Calculated properties

When thallium copper niobium selenide (Tl3CuNb2Se12) (P2_1/c) (after r2SCAN+rVV10 structural relaxation) is calculated with G0W0@r2SCAN, plus r2SCAN's shift by spin-orbit coupling, the calculated least direct gap is 1.70 eV. When LaCo2AsN (Cmcm) is calculated with r2SCAN with spin–orbit coupling, the orbital moments (spins along c, N) is 0.002 μB and the orbital moments (spins along a, N) is 0.002 μB. We ran r2SCAN with spin–orbit coupling on strontium zinc hafnium sulfide (Sr2ZnHfS5) (Cmc2_1) and found that its undoped carriers of each sign (600 K) is 1.6e+14 per cm³. When La12Co6Ag (Im-3) is calculated with r2SCAN, the mean spins by Hirshfeld partitioning (Co) is 0.80 μB. We ran r2SCAN shifted to the HSE06 gap on lithium silver tin fluoride (Li2AgSnF8) (Cmmm) and found that its Abbe number is 7.9. When lithium lead uranium selenide (Li2Pb3USe6) (C2/m) is calculated with r2SCAN+rVV10 shifted to the HSE06 gap, the refractive index at 589 nm (nearly perpendicular to the bc plane) is 3.04 and the refractive index at 589 nm (at 4° from c) is 3.13. We ran r2SCAN with spin–orbit coupling on Ti3Co2Al (P4/mmm) and found that its magnetic anisotropy constant is -0.024 MJ/m³ and its magnetic anisotropy energy is -0.0063 meV per magnetic atom. We ran r2SCAN on an oxygen divacancy (VO–VO) in monoclinic Ga2O3 and found that its transition level above valence band (+2/0) is 2.01 eV. We ran r2SCAN+rVV10 on TlI(001) (Cmcm) covered by Ge2Sb2Te5(0001) (P-3m1) and found that its interface dipole is -0.07 eV. We ran HSE06 on a Ru-for-Al substitution (RuAl) in glassy Al50N50 (mean across sites) (remark: this method missed its lab check in oxides; a learned potential made the glass) and found that its vertical level above valence band (charge +3 to +2) is 0.77 eV, its vertical level below conduction band (charge +3 to +2) is 2.75 eV, its vertical level above valence band (charge +2 to +1) is 1.09 eV, its vertical level below conduction band (charge +2 to +1) is 2.43 eV, its vertical level above valence band (charge +1 to 0) is 2.29 eV and its vertical level below conduction band (charge +1 to 0) is 1.23 eV. We ran r2SCAN+rVV10 on a Si3Ge(112) (P-4m2) [diamond structure (110)]/CuCl(110) (F-43m) junction (remark: this method missed its lab check) and found that its valence offset (film less substrate) is -0.13 eV and its conduction offset (film less substrate) is -0.57 eV. When C15 YbIr2 is calculated with r2SCAN, the mean interband ε2 from 800 to 2500 nm is 57. We ran r2SCAN with HSE06 band edges on YSi on AlGaAs2(001) (remark: this method failed a lab check: a barrier's change between two contacts on one III–V crystal; this method failed a lab check: a barrier's change between two nitrides or other such compounds on Si or Ge) and found that its electron barrier is 0.55 eV and its hole barrier is 1.19 eV. We ran r2SCAN on ZrRh2IrB (P4/mmm) and found that its quadrupole coupling size (B) is 0.272 MHz and its highest NQR line (B) is 0.136 MHz. When antisite Si on the Hf sublattice (SiHf) in BaHfSi3O9 (P-6c2) (at the allowed chemical potentials that minimize its formation energy) is calculated with r2SCAN with HSE06 band edges, the formation energy with Fermi level in mid gap is 1.05 eV. We ran r2SCAN+rVV10 on rubidium thallium osmium chloride (RbTlOsCl6) (C2) and found that its distance to the next valence band of its spin is 0.37 eV.